Computed values

| Crystal | Symmetry | Theory | Remark | Harmonic average of the effective mass of holes over crystal directions [m_0] |
|---|---|---|---|---|
| TiWO5 | I4mm | r2SCAN | doubtful | 1.448 |